DFT results

## Ga2AlAs3 (I-4m2), Zn substituting for Ga, 1 in 10
PBE+D3 results
remark: doubtful: it includes the strain energy of another functional's geometry
energy of substitution: 0.75 eV

## anti-Ruddlesden–Popper Ca4As2O(100) slab (I4/mmm), 6.7 Å film
WC results
calculated energy gap: 0.00 eV